| compound | space group | functional | Fermi-level density of states [per eV per atom] |
|---|---|---|---|
| AlAg$_{15}$Mg$_4$ | P4/mmm | DFT (r2SCAN) | 0.29 |